Compound & Space group & Case & Method & Remark & Result \\
\hline
ZrCu$_2$In & - & film, in (110) orientation,, about 9 Å thick, with Au for the outermost Cu & LDA (VWN) & - & DOS near E$_F$ (about ±0.2 eV) 0.604 states/eV per atom \\
tetragonal Hf$_3$NbCN$_2$ & I4mm & (1 0 0) facet, 9.0 Å film & HSE & - & DOS near E$_F$ (about ±0.2 eV) 0.377 states/eV per atom \\
tetragonal Zr$_4$TiIn$_3$ & I4/mmm & (1 0 0) facet, 6.5 Å film & r²SCAN & - & DOS near E$_F$ (about ±0.2 eV) 1.263 states/eV per atom \\
tetragonal SrCu$_2$Si$_2$ & I4/mmm & (1 0 0) facet, 6.2 Å film & r²SCAN+D3(BJ)-ATM+SOC & doubtful & DOS near E$_F$ (about ±0.2 eV) 0.428 states/eV per atom \\
orthorhombic cobalt monogermanide & Pnma & (1 0 0) facet, 13.4 Å film & r²SCAN & doubtful: the cells may be in different spin or electronic states, so their differences needn't come from the stated change & DOS near E$_F$ (about ±0.2 eV) 0.470 states/eV per atom \\
orthorhombic Hf$_3$CoGe$_2$ & Pnma & (1 0 0) facet, 5.3 Å film & HSE & - & DOS near E$_F$ (about ±0.2 eV) 0.503 states/eV per atom \\
orthorhombic MgScGa & Pnma & (0 0 1) facet, 4.1 Å film & GGA-PBEsol & - & DOS near E$_F$ (about ±0.2 eV) 1.220 states/eV per atom \\
tetragonal IrAuSn$_4$ & P4/mmm & (1 0 1) facet, 7.5 Å film & r²SCAN & - & DOS near E$_F$ (about ±0.2 eV) 0.392 states/eV per atom \\
tetragonal SrAu$_5$Ga & I$\bar{4}$m2 & (1 0 0) facet, 3.6 Å film & TASK & doubtful & DOS near E$_F$ (about ±0.2 eV) 0.193 states/eV per atom \\
monoclinic Y$_4$PdNi & C2/c & (0 0 1) facet, 5.1 Å film & HSE & - & DOS near E$_F$ (about ±0.2 eV) 0.762 states/eV per atom \\
hexagonal Zr$_4$GeC$_2$S & P$\bar{6}$m2 & - & WC & - & DOS near E$_F$ (about ±0.2 eV) 0.357 states/eV per atom \\
tetragonal MoIr & P4/mmm & - & HSE & - & DOS near E$_F$ (about ±0.2 eV) 0.374 states/eV per atom; Fermi-surface average of v$_F$ 9.387 10⁵ m/s \\
tetragonal Y$_3$PdZn$_2$ & P4/mmm & (1 1 0) facet, 5.0 Å film & optB88-vdW & - & DOS near E$_F$ (about ±0.2 eV) 1.220 states/eV per atom \\
Ca$_2$LaAg$_2$Ge$_2$ & - & film, in (11$\bar{2}$0) orientation,, about 11 Å thick (on the ordered crystal's own axes) & HSEsol & - & DOS near E$_F$ (about ±0.2 eV) 0.378 states/eV per atom \\
hexagonal ordered HfAs$_{0.5}$P$_{0.5}$ & P6$_3$/mmc & (11$\bar{2}$0) facet, 3.7 Å film & HSE & - & DOS near E$_F$ (about ±0.2 eV) 0.365 states/eV per atom \\
orthorhombic ZrMoSi & Pnma & (1 0 0) facet, 13.9 Å film & GGA-PBEsol & - & DOS near E$_F$ (about ±0.2 eV) 0.599 states/eV per atom \\
W3B & Cmcm & - & r²SCAN & - & DOS near E$_F$ (about ±0.2 eV) 0.491 states/eV per atom \\
rhombohedral FeRh$_4$Si$_2$ & R$\bar{3}$m & (10$\bar{1}$1) facet, 3.5 Å film & vdW-DF-C09 & - & DOS near E$_F$ (about ±0.2 eV) 0.766 states/eV per atom; maximum local spin moment 3.086 μB \\
rhombohedral Rh$_2$Cu$_2$Zn$_3$ & R$\bar{3}$m & - & DFT-LDA & - & DOS near E$_F$ (about ±0.2 eV) 0.441 states/eV per atom \\
orthorhombic Hf$_3$GaN & Cmcm & (1 1 0) facet, 9.5 Å film & GGA-PBEsol & - & DOS near E$_F$ (about ±0.2 eV) 0.771 states/eV per atom \\
tetragonal IrPt & P4/nmm & - & vdW-DF3-opt2 & - & DOS near E$_F$ (about ±0.2 eV) 1.120 states/eV per atom; Fermi-surface average of v$_F$ 4.465 10⁵ m/s \\
orthorhombic Nb$_2$WMo$_4$ & Fmm2 & (1 0 0) facet, 4.7 Å film & HISS & - & DOS near E$_F$ (about ±0.2 eV) 0.455 states/eV per atom \\
tetragonal Ba$_2$Cd & I4/mmm & (1 1 0) facet, 14.8 Å film & r²SCAN & - & DOS near E$_F$ (about ±0.2 eV) 1.098 states/eV per atom \\
rhombohedral Ni$_3$Ge$_2$ & R$\bar{3}$m & (10$\bar{1}$1) facet, 8.3 Å film & HISS & - & DOS near E$_F$ (about ±0.2 eV) 0.357 states/eV per atom \\
SrCaZn2Si2 & P-3m1 & (11-20) surface, 6.3 Å film & r²SCAN & - & DOS near E$_F$ (about ±0.2 eV) 0.426 states/eV per atom \\
AuAgIn & I4mm & (110) surface, 4.5 Å film & HSE & doubtful & DOS near E$_F$ (about ±0.2 eV) 0.429 states/eV per atom \\
Ca4Pt3 & R-3m & (10-11) surface, 4.1 Å film & r²SCAN & - & DOS near E$_F$ (about ±0.2 eV) 0.245 states/eV per atom \\
cubic Mn$_2$FeAs & F$\bar{4}$3m & - & GGA-PBEsol & - & DOS near E$_F$ (about ±0.2 eV) 0.776 states/eV per atom; Fermi-surface average of v$_F$ 1.688 10⁵ m/s; spin polarization around the Fermi energy 96.83 %; Hill shear modulus 88.43 GPa; modulus of elasticity (Hill average) 235.8 GPa; elastic stiffness c11 305.1 GPa \\
rhombohedral ordered ScSe$_{0.5}$S$_{0.5}$ & R3m & (11$\bar{2}$0) facet, 5.5 Å film & WC & - & DOS near E$_F$ (about ±0.2 eV) 0.681 states/eV per atom \\
orthorhombic Co$_2$Pd$_6$Ni & Fmmm & (0 1 0) facet, 11.1 Å film & r²SCAN & - & DOS near E$_F$ (about ±0.2 eV) 0.776 states/eV per atom; spin polarization around the Fermi energy -50.81 %; maximum local spin moment 2.274 μB \\
MnCo4Ni8 & C2/m & (100) surface, 11.7 Å film & r²SCAN & - & DOS near E$_F$ (about ±0.2 eV) 0.916 states/eV per atom; spin polarization around the Fermi energy -69.43 %; maximum local spin moment 3.596 μB \\
YbPb & P4/mmm & (110) surface, 7.5 Å film & GGA-PBEsol & doubtful & DOS near E$_F$ (about ±0.2 eV) 2.411 states/eV per atom \\